Computed values

Q: What does r²SCAN+rVV10 give for K6GeBr8 in R-3?
A: The band centre from the valence band top (filled shells, Br 4p) is -1.39 eV.

Q: What does r²SCAN+rVV10 give for K3In4Br8 in C2/m?
A: The band centre from the valence band top (filled shells, Br 4p) is -3.28 eV.

Q: What does r²SCAN+rVV10 give for RaAg2GeSe4 in I222?
A: The band centre from the valence band top (filled shells, Se 4p) is -3.35 eV.

Task: estimate the r²SCAN+rVV10 result for Rb2SrU2S7 in I4/mmm.
Answer: band centre from the valence band top (filled shells, S 3p) -1.96 eV

Task: estimate the r2SCAN meta-GGA result for Bi4Cu4Se9 in Pnma.
Answer: band centre from the valence band top (filled shells, Se 4p) -3.33 eV

Task: estimate the r²SCAN+rVV10 result for Cs2Y2SeS3 in P3m1.
Answer: band centre from the valence band top (filled shells, S 3p) -1.70 eV

Task: estimate the r2SCAN meta-GGA result for Be2Si2AsP3 in C2.
Answer: band centre from the valence band top (filled shells, P 3p) -3.35 eV

Q: What does r²SCAN+rVV10 give for BaAl2Te4 in I4/m?
A: The band centre from the valence band top (filled shells, Te 5p) is -1.77 eV.

Q: What does r²SCAN+rVV10 give for Rb2MnTiS4 in Fddd?
A: The band centre from the valence band top (filled shells, S 3p) is -2.51 eV.

Q: What does r²SCAN+rVV10 give for KBeSnCl5 in C2/c?
A: The band centre from the valence band top (filled shells, Cl 3p) is -2.91 eV.

Task: estimate the r²SCAN+rVV10 result for GdPoCl in P4/nmm.
Answer: band centre from the valence band top (filled shells, Cl 3p) -5.16 eV

Task: estimate the r²SCAN+rVV10 result for ordered TlBr0.4Cl0.6 in C2/m.
Answer: band centre from the valence band top (filled shells, Cl 3p) -2.37 eV

Q: What does r²SCAN+rVV10 give for CaYAgTe3 in P21/m?
A: The band centre from the valence band top (filled shells, Te 5p) is -2.35 eV.

Task: estimate the r²SCAN+U+rVV10 result for MnIn2SnBr6 in P21/c.
Answer: band centre from the valence band top (filled shells, Sn 5s) -5.27 eV, electrons per atom (filled shells, Sn 5p) 1.4, electrons per atom (filled shells, Br 4p) 5.4 and band centre from the valence band top (filled shells, Br 4p) -2.61 eV

Q: What does r²SCAN+rVV10 give for K5SnSb3 in P21/c?
A: The band centre from the valence band top (filled shells, Sb 5s) is -8.08 eV, the electrons per atom (filled shells, Sb 5p) is 4.3 and the band centre from the valence band top (filled shells, Sb 5p) is -1.06 eV.

Q: What does r²SCAN+rVV10 give for Rb2GeTeSeS in C2/m?
A: The band centre from the valence band top (filled shells, S 3p) is -2.74 eV.

Task: estimate the r²SCAN+rVV10 result for CeCd2I8 in C2/m.
Answer: band centre from the valence band top (filled shells, I 5p) -1.66 eV

Q: What does r²SCAN+U+rVV10 give for Cs2InVI6 in C2/m?
A: The band centre from the valence band top (filled shells, V 3d) is -2.21 eV, the electrons per atom (filled shells, I 5p) is 5.4 and the band centre from the valence band top (filled shells, I 5p) is -2.25 eV.

Task: estimate the r²SCAN+rVV10 result for RbGeSbBr6 in P312.
Answer: band centre from the valence band top (filled shells, Sb 5s) -7.43 eV, electrons per atom (filled shells, Sb 5p) 2.1, electrons per atom (filled shells, Br 4p) 5.4 and band centre from the valence band top (filled shells, Br 4p) -1.91 eV

Task: estimate the r²SCAN+rVV10 result for HgGe4I8 in C2/m.
Answer: band centre from the valence band top (filled shells, I 5p) -2.44 eV

Task: estimate the r²SCAN+rVV10 result for Rb2InP in Amm2.
Answer: band centre from the valence band top (filled shells, P 3p) -1.63 eV

Q: What does r2SCAN meta-GGA give for LiInCr4S8 in F-43m?
A: The band centre from the valence band top (filled shells, S 3p) is -2.73 eV.

Q: What does r²SCAN+rVV10 give for ScTeCl in Pmmn?
A: The band centre from the valence band top (filled shells, Cl 3p) is -4.59 eV.

Task: estimate the r²SCAN+rVV10 result for BaSb2S4 in Cc.
Answer: band centre from the valence band top (filled shells, S 3p) -2.20 eV